Simulation summary

We ran PBE+D3(BJ) on aluminum phosphate(001) surface (space group P21) (9.0 Å thick layer) and found that its ionisation energy is 8.1 eV.
We ran WC on the (10-10) surface of wurtzite GaSb (space group P63mc) (3.7 Å film) and found that its ionisation energy is 5.0 eV. Measurements on GaSb (F-43m) find an ionisation energy of 4.8 eV (photoemission threshold).
When scandium oxide(10-11) surface (space group R-3c) (8.9 Å thick layer) is calculated with PBE, the ionisation energy is 5.7 eV.
We ran PBE on α′-gallium(III) sulfide(010) surface (space group Cc) (12.8 Å thick layer) and found that its ionisation energy is 5.7 eV.